DFT results

formula & space group & system & method & remark & E_vac − EF [eV] \\
\hline
(001) tetragonal Y4Ga2N surface & I4/mmm, no. 139 & 7.4 Å thick & LDA & - & 2.99 \\
Au2Ag6Sb & - & (010)-oriented film, thickness ≈ 13 Å, indices referred to the ordered cell & r²SCAN & - & 4.12 \\
(110) monoclinic Pt2Ni5Ga2 surface & C2/m, no. 12 & 13.5 Å thick & HSE06 & - & 4.86 \\
MgYNi2Ga2 & P-3m1 & (10-10) surface, 10.8 Å film & r²SCAN & - & 4.45 \\
(110) tetragonal RhCo3 surface & P4/mmm, no. 123 & 3.6 Å thick & PBEsol+SOC & - & 4.84 \\
(101) tetragonal Sr2PdIn2Sn4 surface & I4/mmm, no. 139 & 5.7 Å thick & r²SCAN & - & 3.21 \\
(001) monoclinic Sc3Se2S2 surface & C2/m, no. 12 & 19.1 Å thick & mTASK & - & 3.56 \\
(11-20) hexagonal YNi2Ga surface & P63/mmc, no. 194 & 10.2 Å thick & r²SCAN & - & 4.04 \\
(001) orthorhombic Mg2LaY2 surface & Cmcm, no. 63 & 5.5 Å thick & vdW-DF-C09 & - & 2.71 \\
TiRu2Si & - & (110)-oriented film, thickness ~15 Å, Pb replacing the outermost Si atoms & GGA-PBEsol & - & 4.19 \\
monoclinic TaPtSe3Te & Cm, no. 8 & freestanding sheet, 3-layer-thick film & r2SCAN+SOC & doubtful & 4.34 \\
VMo3 & - & (010)-oriented film, ~9 Å thick ({110} of the parent cubic lattice) & vdW-DF3-opt2 & - & 4.83 \\
(001) orthorhombic Y2AgSe surface & Cmcm, no. 63 & 8.3 Å thick & GGA-PBEsol & - & 3.33 \\
(111) cubic Ca6Mg2N surface & Fm-3m, no. 225 & 5.9 Å thick & WC & - & 3.24 \\
Sc2FeAg & P4/mmm & (110) surface, 6.6 Å film & rMS-RPBEl & doubtful & 3.63 \\
(010) monoclinic BaPtAuBiSb surface & P21/m, no. 11 & 4.8 Å thick & GGA-PBEsol & - & 3.22 \\